DFT results

compound & symmetry & system & theory & remark & result \\
\hline
rhombohedral indium gallium zinc oxide (ZnInGaO$_4$) & R3m, No. 160 & La-on-Ga substitution (LaGa) & DD-RSH-CAM & - & highest stable charge 1 e; lowest stable charge 0.00 e \\
diamond (carbon) & - & interstitial Co atom (Co$_\text{i}$), charge -1 & HSE & from a small supercell, whose images affect the defect strongly & distance from Co to C (the 3 nearest C) 1.72 Å; stretching force constant between Co and C (the 3 nearest C) 28.0 eV/Å²; distance from Co to C (the 4th to 6th nearest C) 1.77 Å; stretching force constant between Co and C (the 4th to 6th nearest C) 22.4 eV/Å²; distance from Co to C (the 7th nearest C) 2.00 Å; stretching force constant between Co and C (the 7th nearest C) 8.7 eV/Å² \\
cubic cobalt aluminide (CoAl) & Pm-3m, No. 221 & isolated 1.2 nm thick (110) slab, 6 atomic layers, with 8.9 H atoms/nm² adsorbed in an ordered layer on the top face & r2SCAN on rescaled PBEsol geometries & not checked against measurements & adsorption energy per H atom (against ½ H2, negative if bound, without zero-point energy) -0.75 eV \\
BiScO$_3$ crystallized in a perovskite lattice & - & stress-free, space group R3c, pseudocubic axes a ≤ b ≤ c, single domain at 0 K and fixed strain & r2SCAN+rVV10 with PBEsol's Born charges and ε∞ & not checked against measurements; the cell is polar, so this may be a frozen ferroelectric's response & permittivity between fields of ±1 MV/cm (along c) 44.0; polarization induced by 1 MV/cm (along c, in the stiffer sense) 3.38 μC/cm²; energy density stored at 1 MV/cm (along c, in the stiffer sense) 1.63 J/cm³; polarization induced by 1 MV/cm (along c, in the softer sense) 4.24 μC/cm²; energy density stored at 1 MV/cm (along c, in the softer sense) 2.22 J/cm³ \\
NH$_3$ on hydroxylated β-Ga$_2$O$_3$(010) (5.8 terminal and 5.8 bridging OH per nm²) & - & coverage 0.73 per nm², intact & r2SCAN+rVV10 & - & net Bader charge on the adsorbate 0.12 e; vacuum level shift on adsorption -0.39 eV \\
bare Mo(110) & - & O atom (bonded to C and Si, and to Mo of the surface) of intact adsorbed SiMe3(OEt), coverage 0.89 per nm² & PBEsol ΔSCF on r2SCAN+rVV10 geometries & its lab check passed, but had no case like this & core-level O 1s binding energy (from the Fermi level, calibrated to one measured line) 532.87 eV \\
gas-phase reaction Ag(iPr-amd) + H2O → Ag(OH) + HiPr-amd & - & iPr-amd: N,N'-diisopropylacetamidinato & PBE0-D3(BJ) & not checked against measurements; the saddle lies below the separated products; the reactants first form a complex; the barrier from the reactants' complex may be much higher & activation enthalpy at 298 K (one step, from separated reactants) -65.7 kJ/mol; activation entropy at 298 K and 1 bar (one step, from separated reactants) -164 J/(mol K) \\
8-formula-unit anatase TiO$_2$ supercell with 2 Hf substituted for Ti & - & one quasi-random cell, stress-free, space group C2/m, the ideal anatase cell's axes a ≤ b & r2SCAN+rVV10 & not checked against measurements; functionals give different space groups & lattice constant a 3.822 Å; lattice constant b 3.827 Å; lattice constant c 9.818 Å; volume per formula unit 35.90 Å³; largest deviation of a cell angle from 90° 0.1 degrees \\
Al–N bond rupture by aqueous H$_3$PO$_4$ attack on the [Al(OH)$_3$–NH$_2$]⁻ cluster used to model AlN in alkali & - & 3 further explicit waters, etchant at 1 mol/L, a path on which the metal first binds the new group & ωB97M-V/C-PCM//B3LYP-D4 & this method missed its lab check; the metal has fewer neighbors than in many solids, so may react far more easily than its film; the metal may hold too few waters; ωB97M-V's barriers on metals are below measured ones & Gibbs energy barrier at 25 °C (largest rise from the reactants or any minimum reached first) 11.3 kJ/mol; log10 of the Eyring rate per bond in s⁻¹ (25 °C, 1 mol/L of etchant) 10.8 \\
fully strained (unrelaxed in-plane) epitaxial Ta layer on W(100) & - & 3 monolayers & r2SCAN+rVV10 & the slab's magnetism may be an artefact & work function 4.28 eV; shortest distance from the first layer to substrate W 2.79 Å; Bader charge per atom of the first layer 0.44 e; magnitude of the top layer's Hirshfeld spin moment per atom 0.00 μB; top layer's d-band centre relative to the Fermi level 0.78 eV \\
reaction Ir(MeCp)(chd)* → Ir(cyclo[CH2CHCHCHCHCH])(MeCp)* + H* on Ir(111) precovered with 3.7 NH per nm² & - & 1.61 nm² cell, chd: 1,3-cyclohexadiene & harmonic transition-state theory on r2SCAN+rVV10//rev-vdW-DF2 & the same calculation in rev-vdW-DF2 missed its lab check on clean surfaces' barriers; the barrier may be too high, as the path starts above the reactants' lowest state; the layer rearranges into a higher form than its reference, and a lower one may exist; the search may have missed a lower arrangement of the layer; may be too fast, as any rise to the separated fragments isn't counted & log10 of the forward rate constant in s⁻¹ (200 °C) 0.4; log10 of the forward rate constant in s⁻¹ (300 °C) 2.5; log10 of the forward rate constant in s⁻¹ (400 °C) 4.0; log10 of the reaction probability per collision from the gas (300 °C, if the layer doesn't block it) -5.4 \\
hydroxylated monoclinic HfO$_2$ (-111) facet with 2.3 terminal OH and 2.3 μ-OH groups per nm² & - & Hf atom (in C8H13HfO; bonded to O and 6 C, and to 2 O of the surface) of the adsorbed product of the step O-H* + Hf(MeCp)2Me(OMe) → O-Hf(MeCp)Me(OMe)* + MeCpH, coverage 0.76 per nm² & HSE06 ΔSCF on r2SCAN+rVV10 geometries & its lab check passed, but had no case like this; its calibration, in a metal, may not carry over; the product may have lower forms; less sure for a transition metal in a compound & core-level Hf 4f7/2 binding energy (from the vacuum level of the adsorbate-free surface, calibrated to one measured line) 20.94 eV \\
H-terminated Si(110) (one H per surface Si atom) & - & etch step (*Si)(*SiH)SiCl2 → the surface without it + SiCl2(g) (SiCl2 leaving; once the site has reacted with 1 HCl), 1.25 nm² cell & HSE06-D3(BJ)//r2SCAN+rVV10 & its k-points omit Γ, so the gap may be too wide & calculated gap of the thin slab with its surface states (before the step) 2.47 eV; highest occupied level of the slab (before the step, relative to vacuum) -5.81 eV; lowest unoccupied level of the slab (before the step, relative to vacuum) -3.34 eV; calculated gap of the thin slab with its surface states (at the transition state) 1.70 eV; calculated gap of the thin slab with its surface states (after the step, with any gaseous product gone) 2.29 eV; highest occupied level of the slab (after the step, with any gaseous product gone, relative to vacuum) -5.56 eV \\
rhodium (Rh) & - & substitutional P impurity (PRh) & GGA-PBEsol & this method missed its lab check & isotropic principal value of the elastic dipole (positive if it expands the crystal) -3.2 eV \\
Ru(C$_2$H$_5$)(CO)$_2$ on the (10-11) surface of ruthenium & - & - & RPBE//rev-vdW-DF2 & the same calculation in rev-vdW-DF2 missed its lab check; some starts fell apart, so it may be short-lived & formation energy (against Ru(s), CH4(g), H2O(g) and H2(g)) 4.57 eV \\
defect-free O site near the all-amorphous interface of Al$_2$O$_3$ on InGa$_3$Zn$_2$O$_8$ & - & 0.8 Å into the amorphous InGa3Zn2O8 from interface 2, total charge +1, reaction: O-H → H on another O, sought towards the channel's middle & HSE & one path at one site in one model; an end point may not be fully relaxed; a higher saddle may be missing; the path dips below its start; the reactants have a lower arrangement; not checked against measurements & forward barrier 0.24 eV \\
a C dangling bond (backed by three Si) near the interface of SiO2 on the polar faces of 4H-SiC (model 4) & - & 0.8 Å into the 4H-SiC from interface 2, the C face, (000-1), of 4H-SiC against SiO2, total charge 0, reaction: C• + H2 → C-H + H & HSE06 + transition-state theory with a kT/h prefactor & one path at one site in one model; this method missed its lab check & log10 of the zero-point-corrected forward rate per second (at 125 °C) 9.6; log10 of the zero-point-corrected forward rate per second (at 400 °C) 11.2; log10 of the zero-point-corrected reverse rate per second (at 125 °C) 9.5; log10 of the zero-point-corrected reverse rate per second (at 400 °C) 11.1 \\
clean anatase TiO$_2$(101) surface & - & ordered monolayer of the sulfonic acid C8H18O3S (R-SO3H → RSO3* + H*, R = octyl, H* on a surface anion), 3.45 molecules per nm², 2 per cell & rev-vdW-DF2 & this kind of calculation missed its lab check; such changes were mostly too negative & change in work function on coating (the step in the vacuum level, with no band bending) -0.85 eV \\
reaction AlH(NCO)⁺(g) → Al(NCO)⁺(g) + H(g) & - & - & ωB97M-V//ωB97X-D3(BJ) & not checked against measurements & dissociation energy at 0 K 3.46 eV \\
gaseous Al(iPr-amd)(CH3)2 & - & 10 Pa in 100 Pa of N2, iPr-amd: N,N'-diisopropylacetamidinate & unimolecular rate theory on CCSD(T)//PBE0-D3(BJ) & the same calculation in ωB97M-V missed its lab check on main-group rates & log10 of an upper bound on the total one-step unimolecular decomposition rate in s⁻¹ (100 °C) -22.1; log10 of an upper bound on the total one-step unimolecular decomposition rate in s⁻¹ (200 °C) -14.5; log10 of an upper bound on the total one-step unimolecular decomposition rate in s⁻¹ (300 °C) -9.5; log10 of an upper bound on the total one-step unimolecular decomposition rate in s⁻¹ (400 °C) -5.5; temperature at which an upper bound on the total one-step unimolecular decomposition rate reaches 0.01 s⁻¹ 510 °C \\
removal of one fluorine atom from an isolated SiF₂I₂ molecule to leave SiFI₂ & - & - & r2SCAN-D4//ωB97X-D3(BJ) & not checked against measurements & bond dissociation energy at 0 K 6.28 eV \\
Ga dangling bond (backed by two As and one O) with added H near the interface of Al2O3 on Ga-terminated GaAs(001) & - & 0.5 Å into the GaAs from interface 2, the lower cation-terminated (001) face of GaAs against Al2O3 & HISS & one site in one model; shallow levels aren't counted; a lower structure may be missing & stable charge across the gap of GaAs 0.00 e \\
near-interface trivalent germanium (two Ge back bonds, one O back bond), GeO$_2$ on Ge(001) & - & 0.9 Å into the Ge from interface 1, total charge 0, reaction: Ge-H + H2O → Ge-OH + H2 & r2SCAN+rVV10 & one path at one site in one model; an end point may not be fully relaxed; more than one step, with one saddle converged; not checked against measurements & energy of the transition state relative to the neutral passivated site alone and H2O in the gas 0.91 eV \\
zinc-blende SiGe & F-43m & P on Si's site next to interstitial H, an ordered alloy, charge +1, spin 1/2, about C3v symmetry, nucleus: Ge with 1 H at 1.85 Å and 3 Si at 2.36 Å, with the most spin & HSE & this charge is never the stable one; the isotropic part lacks core polarization & isotropic ⁷³Ge hyperfine coupling a -38.3 MHz; axial ⁷³Ge hyperfine coupling b (A∥ = a + 2b) -22.8 MHz \\